orthorhombic AlBi2ScO6 in Imm2, no. 44 by DFT-PBEsol (remark: doubtful: it includes the strain energy of another functional's geometry) => formation energy -2.15 eV per atom
orthorhombic Ni3Ir2RuSi3 in Amm2, no. 38 by SevenNet-l3i5 (machine-learned potential) => formation energy -0.58 eV per atom
monoclinic VNbTaN3 in Pm, no. 6 by MACE-MPA-0 (machine-learned potential) => formation energy -0.97 eV per atom
monoclinic Al6TeSe2S3 in Cm, no. 8 by SevenNet-l3i5+D3(BJ) (machine-learned potential) => formation energy -0.71 eV per atom
Bi6Te5Se in P3m1 by PET-OMAD-S+D3(BJ) (machine-learned potential) => formation energy -0.22 eV per atom
tetragonal Ni2SrGe2 in I4/mmm, no. 139 by DFT-PBE => formation energy -0.50 eV per atom
tetragonal ordered Ba0.5Ca0.5ZrO3 in P4/mmm, no. 123 by LAK (remark: doubtful: it includes the strain energy of another functional's geometry) => formation energy -3.54 eV per atom
trigonal ReMo3S7Te in P3m1, no. 156 by rVV10 => formation energy -0.73 eV per atom
InGa2AlO6 in Cm by DFT-PBE => formation energy -2.02 eV per atom
Tb2Fe9Ni3As7 in P-6 by DFT-PBE => formation energy -0.38 eV per atom
monoclinic zinc silicon nitride (ZnSiN2) in P2_1/c, no. 14 by PBE+D3 (remark: doubtful: it includes the strain energy of another functional's geometry) => formation energy -0.81 eV per atom
Pb3HfTi2O9 in Cmmm by DFT-PBEsol => formation energy -2.47 eV per atom
Ge2Ga2Te5 in R3m by r²SCAN+rVV10 (remark: doubtful: it includes the strain energy of another functional's geometry) => formation energy -0.15 eV per atom
IrPtSi2 in Pmc21 by DFT (r2SCAN) (remark: doubtful: it includes the strain energy of another functional's geometry) => formation energy -0.78 eV per atom
trigonal ordered NbS1.5Se0.5 in P-3m1, no. 164, P-3m1 configuration, 20% heteroatomic pairs by PET-OMat-S (machine-learned potential) (remark: doubtful: it includes the strain energy of another functional's geometry) => formation energy -0.95 eV per atom
PbCd3Se4 in Cm by PW91 (remark: doubtful: it includes the strain energy of another functional's geometry) => formation energy -0.51 eV per atom
rhombohedral PbSi3C4 in R3m, no. 160 by SCAN (remark: doubtful: it includes the strain energy of another functional's geometry) => formation energy 1.13 eV per atom
La2ScAlO6 in C2/m by DFT-PBEsol (remark: doubtful: it includes the strain energy of another functional's geometry) => formation energy -3.68 eV per atom
tetragonal RuBiO3 in P4mm, no. 99 by DFT (r2SCAN) (remark: doubtful: it includes the strain energy of another functional's geometry) => formation energy -0.97 eV per atom
orthorhombic silver(I) sulfide (Ag2S) in P2_12_12_1, no. 19 by DFT-PBEsol => formation energy -0.03 eV per atom [measured: Ag2S (α): formation enthalpy -31.8 kJ/mol (298 K)]
tetragonal ThSbSe in P4/nmm, no. 129 by PBEsol+SOC (remark: doubtful: it includes the strain energy of another functional's geometry) => formation energy -1.27 eV per atom
Li2P3 in C2/m by DFT (LDA) => formation energy -0.34 eV per atom
YScN2 in P4/mmm by SevenNet-0 (machine-learned potential) => formation energy -1.78 eV per atom
monoclinic Fe4CaBaO7 in Cc, no. 9 by PBE+U => formation energy -2.12 eV per atom
orthorhombic Ta3Ni2Ca2O10 in Fmm2, no. 42 by PBE+U => formation energy -2.75 eV per atom
tetragonal ordered Sr0.5Ca0.5HfO3 in P4/mmm, no. 123 by DFT-PBEsol => formation energy -3.41 eV per atom
orthorhombic PtLa2Si6 in Amm2, no. 38 by DFT-PBE (remark: doubtful: it includes the strain energy of another functional's geometry) => formation energy -0.49 eV per atom
tetragonal FeMnGe4 in I422, no. 97 by DFT-PBE (remark: doubtful: it includes the strain energy of another functional's geometry) => formation energy -0.06 eV per atom
Mo9PtTiCu in P4mm by MACE-MPA-0 (machine-learned potential) => formation energy 0.11 eV per atom
monoclinic Hf2SiN4 in Cc, no. 9 by DFT (LDA) (remark: doubtful: it includes the strain energy of another functional's geometry) => formation energy -1.71 eV per atom
tetragonal lanthanum disulfide (LaS2) in P4/nmm, no. 129 by DFT (r2SCAN) (remark: doubtful: it includes the strain energy of another functional's geometry) => formation energy -2.05 eV per atom [measured: LaS2 (phase not stated): formation enthalpy -2.27 eV/atom (298 K)]
PbGe3 in R3m by PET-OMAD-S (machine-learned potential) => formation energy 0.19 eV per atom